{"formula": "ZnGeN2 (zinc germanium nitride)", "sg": "Pna2_1", "case": "same cell size and shape as ZnSiN2", "xc": "PBE", "hole effective mass m_h* harmonically averaged over directions [m0]": 0.547}
{"formula": "novgorodovaite (CaCH2O3Cl)", "case": "biaxially strained by -2% in the (001) plane", "xc": "PBEsol", "remark": "doubtful", "hole effective mass m_h* harmonically averaged over directions [m0]": 2.352}
{"formula": "SnBiSbTe4", "case": "2D sheet, isotropic in-plane strain of -1.5%", "xc": "PW91", "hole effective mass m_h* harmonically averaged over directions [m0]": 0.173}
{"formula": "Mg3HgS3Se", "sg": "Pm", "xc": "PBEsol", "hole effective mass m_h* harmonically averaged over directions [m0]": 0.416}
{"formula": "21R-silicon carbide", "sg": "R3m", "case": "biaxially strained by -0.8% in the (0001) plane", "xc": "PBEsol", "hole effective mass m_h* harmonically averaged over directions [m0]": 0.723, "strain energy per atom [meV atom⁻¹]": 2.548, "mean in-plane normal stress in the tension-positive convention [GPa]": -4.926, "lab value": "unstrained SiC (4H, P63mc): hole mass 1 m_e (density-of-states)"}
{"formula": "Li2Mg2NP", "sg": "R3m", "xc": "PBEsol", "hole effective mass m_h* harmonically averaged over directions [m0]": 0.363}
{"formula": "MgI2 (magnesium iodide)", "sg": "P4_2/nmc", "xc": "r²SCAN+D3(BJ)", "remark": "doubtful", "hole effective mass m_h* harmonically averaged over directions [m0]": 1.750}
{"formula": "Li2GaAlO4", "sg": "Pc", "xc": "PBE+D4", "remark": "doubtful", "hole effective mass m_h* harmonically averaged over directions [m0]": 1.518}
{"formula": "ZrSiO4", "sg": "I41/amd", "case": "+1.5% biaxial strain in the (001) plane, other dimensions held", "xc": "PBEsol", "hole effective mass m_h* harmonically averaged over directions [m0]": 2.250, "strain energy per atom [meV atom⁻¹]": 6.292, "mean in-plane normal stress in the tension-positive convention [GPa]": 6.387}
{"formula": "cubic zirconium oxysulfide", "xc": "PBEsol", "hole effective mass m_h* harmonically averaged over directions [m0]": 0.629, "G_Hill [GPa]": 54.61, "polycrystalline Young's modulus (Hill) [GPa]": 145.4, "elastic stiffness constant C11 [GPa]": 211.2, "elastic stiffness constant C12 [GPa]": 110.2}
{"formula": "SnF2Br2", "sg": "Cmmm", "case": "on the lattice of TiF2Br2", "xc": "PBE+D3(BJ)", "remark": "doubtful", "hole effective mass m_h* harmonically averaged over directions [m0]": 2.008}
{"formula": "Al8P7As", "sg": "R3m", "xc": "LDA", "hole effective mass m_h* harmonically averaged over directions [m0]": 0.450}